Computed values

formula & symmetry & case & theory & remark & DOS spin polarization near E$_{F}$ [%] \\
\hline
Sc$_{2}$Ni$_{9}$Ga & P4/mmm & +2.4% biaxial strain in the (001) plane, other dimensions held & DFT (PBEsol) & doubtful & -23.28 \\